Computed values

bare Si(100), with buckled dimers (p(2×2)), etch step CCl4(g) → CCl (on 3 Si) + 3 Cl (each on 1 Si), with the surface's Si-Si parted (CCl4 breaking its C-Cl bond), 1.18 nm² cell by transition-state theory on RPBE//r2SCAN+rVV10 (remark: not checked against measurements) -> log10 of the rate of crossing the barrier in s⁻¹ (from the gas at 1 Torr, per free site, 600 °C) 0.8